Simulation summary

Compound & Case & Functional & Remark & Result \\
\hline
rhombohedral YOF(0001) on top of triclinic Bi$_{4}$O$_{7}$(010) & - & r²SCAN+rVV10 with HSE06 band edges & - & valence band offset ΔE$_{v}$ (positive if lower in Bi$_{4}$O$_{7}$) -2.41 eV; conduction band offset ΔE$_{c}$ (positive if lower in Bi$_{4}$O$_{7}$) 2.16 eV \\
B-terminated aluminium diboride-type HfB$_{2}$(0001) with a Cu$_{3}$Au(111) overlayer & - & r²SCAN+rVV10 & - & ideal work of separation 3.72 J m-2; work of adhesion W$_{ad}$ (at most 2γ_metal) 3.26 J m-2; contact angle (CA) 0 °; separation between the metal and substrate slabs 1.85 Å \\
Ni as an interstitial at the interface of SiO2 on Si(001), abrupt model & 1.69×10¹⁴ per cm² & HSE06 & energies inside the oxide are probably several eV too high; an idealized interface; this method failed its lab check & interstitial energy in the silicon interior with respect to the main interface site 0.08 eV; relative energy of the interface interstitial (main interface site as zero) 0.00 eV; E(interstitial in SiO$_{2}$ bulk) − E(main interface site) 2.73 eV \\
crystalline Ti3AlN4 on amorphous HfO2 & - & r2SCAN & a learned potential made the glass; this method failed its lab check & effective gate work function φ$_{m}$,eff 3.671 eV \\
NiAs$_{2}$/AlN(0001) metal-semiconductor junction & - & r²SCAN with HSE06 band edges & this method failed its lab check & φ$_{Bn}$ 2.11 eV; φ$_{Bp}$ 3.50 eV \\
interfacial Zn impurity occupying the Al, Ga or In site in the In$_{0.5}$Al$_{0.5}$As-on-In$_{0.5}$Ga$_{0.5}$As(001) heterostructure & 2D concentration of 1.44×10¹⁴ atoms per cm² & r2SCAN & - & solute energy relative to the main interface site (substituted for Ga, second atomic layer on the In$_{0.5}$Ga$_{0.5}$As side) 0.03 eV; E(In site, bulk In$_{0.5}$Al$_{0.5}$As) − E(main interface site) 0.21 eV; E(Al site, bulk In$_{0.5}$Al$_{0.5}$As) − E(main interface site) 0.15 eV \\
Zr2Pd on BP(001) & - & r²SCAN with HSE06 band edges & this method failed its lab check & φ$_{Bn}$ 0.86 eV; φ$_{Bp}$ 1.08 eV \\
tetragonal HfH$_{2}$(101)/rhombohedral MgB$_{9}$N(10-11) interface & - & r²SCAN+rVV10 with HSE06 band edges & this method failed a lab check: a barrier's change between two metals on one substrate & φ$_{Bn}$ 0.81 eV; φ$_{Bp}$ 1.54 eV \\
CoSi$_{2}$(001)/Si$_{0.5}$Ge$_{0.5}$(001) interface with P substituted for Ge or Si & 2D concentration of 1.62×10¹⁴ atoms per cm² & r2SCAN & an idealized interface; this method failed its lab check & ΔSBH for electrons (doped − undoped) -0.23 eV \\
InSe(0001) [P6$_{3}$/mmc] grown on cubic K$_{2}$Pt(111) & - & r²SCAN+rVV10 & - & ideal work of separation 0.25 J m-2; shortest distance across the interface 3.23 Å; interfacial dipole shift 1.29 eV \\
I-42m Cu2ZnGeS4(110) on C2/c Lu2SiO5(20-1) & - & r²SCAN+rVV10 with HSE06 band edges & - & valence band offset ΔE$_{v}$ (positive if lower in Lu$_{2}$SiO$_{5}$) 2.49 eV; conduction band offset ΔE$_{c}$ (positive if lower in Lu$_{2}$SiO$_{5}$) -2.36 eV \\
Rh(001) on SnO2(110) (rutile structure) & - & r²SCAN+rVV10 & this method failed a lab check: a work of adhesion's change between two substrates & ideal work of separation 1.99 J m-2; work of adhesion W$_{ad}$ (at most 2γ_metal) 1.99 J m-2; contact angle (CA) 111 ° \\
F-43m SiGe(110) on Ia-3 Dy2O3(110) & - & r²SCAN+rVV10 with HSE06 band edges & 4f levels left out & valence band offset ΔE$_{v}$ (positive if lower in Dy$_{2}$O$_{3}$) 3.56 eV; conduction band offset ΔE$_{c}$ (positive if lower in Dy$_{2}$O$_{3}$) -0.93 eV \\
spinel-type MgGa$_{2}$O$_{4}$(001) with a Ni(001) overlayer & - & r²SCAN+rVV10 & this method failed a lab check: a work of adhesion's change between two substrates & ideal work of separation 1.26 J m-2; work of adhesion W$_{ad}$ (at most 2γ_metal) 1.26 J m-2; contact angle (CA) 125 ° \\
MAX-phase Ti$_{2}$AlN(0001) grown on hexagonal NiSb(10-10) & - & r²SCAN+rVV10 & - & ideal work of separation 3.05 J m-2; shortest distance across the interface 2.54 Å; contact potential difference 0.12 eV \\
Ru$_{3}$Lu gate electrode on a-HfO$_{2}$ & - & r2SCAN & a learned potential made the glass & Φ$_{m}$ of the separated electrode 3.216 eV; work of adhesion W$_{ad}$ for rigid separation 3.144 J m-2 \\
orthorhombic Fe$_{3}$Al$_{2}$Si$_{4}$(010)/tetragonal CdZnTe$_{2}$(112) [zincblende (110)] interface & - & r²SCAN+rVV10 with HSE06 band edges & this method failed a lab check: a barrier's change between two metals on one substrate & φ$_{Bn}$ 0.36 eV; φ$_{Bp}$ 1.17 eV \\
bcc Li(110) grown on orthorhombic GdAlO$_{3}$(100) & - & r²SCAN+rVV10 & this method failed a lab check: work of separation & ideal work of separation 1.39 J m-2 \\
vertical WSSe/MoTe$_{2}$ heterostructure of monolayers & - & r²SCAN+rVV10 with HSE06 band edges & - & conduction band offset ΔE$_{c}$ (positive if lower in MoTe$_{2}$) 0.376 eV \\
Be$_{3}$Y gate electrode on a-Al$_{2}$O$_{3}$ & - & r²SCAN with HSE06 band edges & a learned potential made the glass; doubtful & φ$_{Bp}$ 4.837 eV \\
tetragonal CuAl$_{2}$(110) grown on WC-type MoP(10-11) & - & r²SCAN+rVV10 & - & ideal work of separation 3.36 J m-2; shortest distance across the interface 2.32 Å; contact potential difference 0.15 eV \\
Ru$_{2}$Si/Si(110) metal-semiconductor junction, with segregated Se & - & r2SCAN & - & areal energy density of the interface -0.36 J m-2 \\
cubic PbS(100) on top of orthorhombic Pb$_{2}$OClF(010) & - & r²SCAN+rVV10 with HSE06 band edges & - & valence band offset ΔE$_{v}$ (positive if lower in Pb$_{2}$OClF) 2.72 eV \\
YAu on GaN(000-1) & - & r²SCAN with HSE06 band edges & this method failed its lab check & φ$_{Bn}$ 1.00 eV; φ$_{Bp}$ 2.15 eV \\